## uzonite (As₄S₅)
HSE06+D3 results
enthalpy of formation: -0.1 eV atom⁻¹

## CoAs₂O₆ [P3̄1m]
hybrid DFT (HSE06) results
enthalpy of formation: -1.3 eV atom⁻¹

## V₆GeP [Pm3̄]
DFT (r2SCAN) results
enthalpy of formation: -0.5 eV atom⁻¹

## BaIn₂C₂ [P3̄m1]
DFT (r2SCAN) results
enthalpy of formation: 0.5 eV atom⁻¹

## Co₃RuGa₄ [Pmmm]
DFT (r2SCAN) results
enthalpy of formation: -0.2 eV atom⁻¹

## LaScGe [I4/mmm]
DFT (r2SCAN) results
enthalpy of formation: -0.8 eV atom⁻¹

## InP₃O₉ [Cc]
r²SCAN+rVV10 results
enthalpy of formation: -2.3 eV atom⁻¹

## BeZnPb2As4 [I-4]
DFT (r2SCAN) results
enthalpy of formation: -0.1 eV atom⁻¹

## NaLaTiO₄ [P4/nmm]
DFT (r2SCAN) results
enthalpy of formation: -3.2 eV atom⁻¹

## Hf₄CN₃ [P6₃/mmc]
DFT (r2SCAN) results
enthalpy of formation: -1.6 eV atom⁻¹

## Ca₂RuIrO₆ [C2/m]
DFT (r2SCAN) results
enthalpy of formation: -2.0 eV atom⁻¹

## AgPbF₆ [P1̄]
DFT (r2SCAN) results
enthalpy of formation: -1.8 eV atom⁻¹

## SrFe₄Sb₁₂ [Im3̄]
DFT (r2SCAN) results
enthalpy of formation: -0.1 eV atom⁻¹

## Pd₃PtCu₆ [P2₁/m]
DFT (r2SCAN) results
enthalpy of formation: -0.1 eV atom⁻¹

## KRuO4 [I41/a]
hybrid DFT (HSE06) results
enthalpy of formation: -1.0 eV atom⁻¹

## Mn₅As₄ [Cmc2₁]
DFT (r2SCAN) results
enthalpy of formation: -0.4 eV atom⁻¹